DFT results

uncharged aqueous species [Pb(NO₃)₂(H₂O)₂], roughly pentagonal pyramidal, singlet, ligand bound by 4 O; ligand, in any protonation state: nitrate | ωB97M-V/SMD//B3LYP-D4 with no outer waters (remark: a structure keeps a stray imaginary mode) | lowest Wiberg bond order from Pb to the ligand's O: 0.13 | highest Wiberg bond order from Pb to the ligand's O: 0.25 | lowest Pb–H2O bond order (Wiberg): 0.20 | max. WBI(Pb–OH2): 0.24